Simulation summary

Q: What does PBE give for Nb₃CN₂ in P-6m2 (-3% biaxial strain in the (0001) plane)?
A: The out-of-plane strain ε⊥ for the (0001) orientation is 1.025 %.

Q: What does WC give for ZnCdK₂As₂ in P-6m2?
A: The formation energy is -0.40 eV/atom.